Simulation summary

According to harmonic transition-state theory on RPBE//rev-vdW-DF2, the reaction CHCCH(O)CHCCH* + O* → CHCCHCH(O)CC* + OH* on Rh(100) has a log10 of the forward rate constant in s⁻¹ (200 °C, per site at unit coverages) of -2.1, a log10 of the forward rate constant in s⁻¹ (300 °C, per site at unit coverages) of 0.4, a log10 of the forward rate constant in s⁻¹ (400 °C, per site at unit coverages) of 2.2 and a log10 of the backward rate constant in s⁻¹ (300 °C, per site at unit coverages) of 1.6. According to transition-state theory on rev-vdW-DF2 with r2SCAN+rVV10's prefactor, an isolated Na atom on bare Si(100) with tilted surface dimers in p(2×2) order (remark: the same calculation in r2SCAN+rVV10 missed its lab check on barriers; the search for paths was incomplete; probably depends on the cell's size; only a scale, as the barrier is under 3 kT) has a rate per path of hopping in the second easiest direction (400 °C) of 6.2e+10 s⁻¹.